First-principles data

With DFT-PBEsol, we obtain for In₃Al₂AsSb₄(100) (C2, #5) (film 19.8 angstroms in thickness) a VBM depth below vacuum of 4.85 eV.
Calculations on double perovskite lanthanum zinc titanate(010) (film 8.4 angstroms in thickness) with HSE12s yield a VBM depth below vacuum of 6.91 eV.
With hybrid DFT (HSE06), we obtain for SrAuP(100) (Immm, #71) (film 8.6 angstroms in thickness) a VBM depth below vacuum of 3.83 eV.
With DFT-PBEsol, we obtain for the (010) surface of SiGeO4 (Cmmm) (9.2 Å film) a VBM depth below vacuum of 7.56 eV.
With WC, we obtain for the point defect S_Se in a sheet of Mg₂SeI₂ (1 in every 7 substituted) a VBM depth below vacuum of 6.14 eV.
With DFT-PBEsol, we obtain for BaMg₂O₃(100) (Immm, #71) (film 7.1 angstroms in thickness) a VBM depth below vacuum of 4.50 eV.
Calculations on the (100) surface of NiTa2O6 (P42/mnm) (9.5 Å film) with DFT-PBEsol yield a VBM depth below vacuum of 6.77 eV.
Calculations on the (100) surface of SrS3 (Aea2) (6.7 Å film) with DFT (LDA) yield a VBM depth below vacuum of 4.88 eV.
Calculations on GaAl₂As₃(100) (Cmc2₁, #36) (film 12.0 angstroms in thickness) with HSEsol yield a VBM depth below vacuum of 5.75 eV.
Calculations on MgCd₃S₂Se₂(11-20) (R3m, #160) (film 10.5 angstroms in thickness) with hybrid DFT (HSE06) yield a VBM depth below vacuum of 6.36 eV.
Calculations on a sheet of Cu2SnCl6 with r²SCAN+D3(BJ)-ATM yield a VBM depth below vacuum of 6.03 eV.
With HSE12, we obtain for YInSe₃(100) (P2₁/m, #11) (film 20.9 angstroms in thickness) a VBM depth below vacuum of 6.34 eV.
With DFT-PBEsol, we obtain for CsKS(100) (P4/nmm, #129) (film 12.6 angstroms in thickness) a VBM depth below vacuum of 2.99 eV.
With DFT-PBEsol, we obtain for a (001) slab of AgBS₂ (about 9 Å thick, orientation given in the ordered crystal's axes, with selenium in place of the outermost sulfur) a VBM depth below vacuum of 5.89 eV.
Calculations on a sheet of Ga3TeSeS (Cm) (2 layers) with DFT (r2SCAN) (remark: doubtful) yield a VBM depth below vacuum of 5.17 eV.
Calculations on HgZn₃SSe₃(010) (Cm, #8) (film 10.0 angstroms in thickness) with hybrid DFT (HSE06) yield a VBM depth below vacuum of 6.22 eV.